First-principles data

crystal; symmetry; system; method; valence band maximum below the vacuum level [eV]
SrAuP; P-6m2; (11-20) surface, 4.3 Å film; MS1; 3.07
antifluorite Rb2O; Fm-3m; (110) surface, 14.2 Å film; hybrid DFT (HSE06); 2.72
GaSc3N4 (0 1 0) surface; No. 12; film thickness 4.7 Å; HSE12+SOC; 4.19
Ac2SrS2H4 (1 0 0) surface; No. 139; film thickness 6.2 Å; DFT (r2SCAN); 3.71
Al4CdAs4Se (11-20) surface; No. 160; film thickness 8.1 Å; hybrid DFT (HSE06); 5.92
ThCu2P2; P-3m1; (11-20) surface, 7.9 Å film; HSE12s; 3.93
titanium dichloride; -; atomically thin sheet; DFT-PBEsol; 4.18
AlIn4P4As (1 0 0) surface; No. 119; film thickness 8.3 Å; DFT (r2SCAN); 5.35